DFT results

With r²SCAN, we obtain for a defect pair of substitutional fluorine on the oxygen site and substitutional fluorine on the oxygen site in alpha-quartz silica (No. 154) (charge 0, C1 symmetry, local vibrational mode: the only one, mainly a stretch of Si-F, in a phonon gap) (remark: the structure may be metastable in r2SCAN) a mode kinetic energy fraction on the defect F with the shorter nearest-neighbor F–Si distance of 0.51, a kinetic energy fraction of the mode localized on a Si neighbor at 1.57 Å from the defect F of 0.41 and a tilt of the oscillation direction away from the c-axis for the defect's fluorine with the smaller separation from its nearest silicon of 39 deg. With r²SCAN, we obtain for Ga on Zn's site next to Zn on Ga's site in InGaZnO4 (P2/m) (Ga and Zn ordered in rows, charge 0) a net atomic charge from Bader analysis for one O atom 2.8 Å from the center of the defect of -1.31 e, a Ga Bader charge (mean of 2 atoms, 2.8 Å from defect centre) of 1.92 e, a Zn Bader charge (mean of 2 atoms, 2.8 Å from defect centre) of 1.33 e, an O Bader charge (mean of 2 atoms, 3.4 Å from defect centre) of -1.29 e, a net atomic charge from Bader analysis for one O atom 3.5 Å from the center of the defect of -1.30 e and a net atomic charge from Bader analysis for one Ga atom 3.7 Å from the center of the defect of 1.94 e. Calculations on the decomposition of surface-bound CH3C(CH2)CC(CH2)CH3 to surface-bound CH3C(CH)CC(CH2)CH3 and hydrogen adatom on Ru(10-11) with harmonic transition-state theory on r²SCAN+rVV10//rev-vdW-DF2 (remark: the same calculation in rev-vdW-DF2 missed its lab check on barriers) yield a log10 of the forward rate constant in s⁻¹ at 200 °C of 11.6, a log10 of the forward rate constant in s⁻¹ at 300 °C of 11.9, a log10 of the forward rate constant in s⁻¹ at 400 °C of 12.1 and a lg(k_rev/s⁻¹) at 300 °C, site-normalised, unit coverages of 5.5. With rev-vdW-DF2, we obtain for Si(OEt)4 adsorbed on Mo(110), with half a layer of O in threefold hollows (2×1) (molecularly adsorbed at 0.89 per nm²) (remark: at best metastable, as a reacted form is lower in r2SCAN+rVV10) a shortest bond from adsorbate O to surface Mo of 2.56 Å. Calculations on substitutional phosphorus on the oxygen site in o-hafnium oxide (No. 29) (occupying 4a, 3 Hf + 1 O coordination at an average 2.21 Å, most favourable growth limit (P at -0.16 eV, O at -4.32 eV relative to the elements)) with r²SCAN with HSE06 band edges (remark: an unsure finite-size correction; not checked against measurements) yield a formation energy in the +7 charge state with the Fermi level at the valence band maximum of -13.77 eV, a formation energy in the +5 charge state with the Fermi level at the valence band maximum of -8.94 eV and a formation energy in the +4 charge state with the Fermi level at the valence band maximum of -5.84 eV.